DFT results

r2SCAN ΔSCF on r2SCAN+rVV10 geometries gives a surface O atom (bonded to 2 H and 2 La; donating 2 H bonds to O; 0.3 Å above the adsorbate-free surface's top heavy atom) beside reacted HCl (split into Cl (on La) and H (on O)) on (0001)-oriented hexagonal La2O3 with a hydroxylated surface carrying 10.0 OH sites per nm² (surface coverage 0.83 nm⁻²) (remark: its lab check passed, but had no case like this; one of several forms of this termination; the surface is metastable, as it has a lower form; the substrate's O line converged slowly; other products may be lower) an O 1s CLS in the initial-state approximation, relative to the substrate peak of 2.10 eV.